Simulation summary

Q: What does r2SCAN+rVV10 give for KLiO (space group P4/nmm)?
A: The mass per unit volume is 2.71 g/cm3, the energy relative to competing phases is 8 meV per atom and the atomisation energy per atom is 3.40 eV/atom.

Task: estimate the DFT (r2SCAN) result for monoclinic CaAs3 (space group No. 12).
Answer: mass per unit volume 4.70 g/cm3, energy relative to competing phases -25 meV per atom, atomisation energy per atom 3.35 eV/atom and density of states at the Fermi level 0.05 per eV per atom
Experiment gives CaAs3 (CaP3 type, P-1) a density of 4.78 g/cm³ (X-ray density, X-ray diffraction).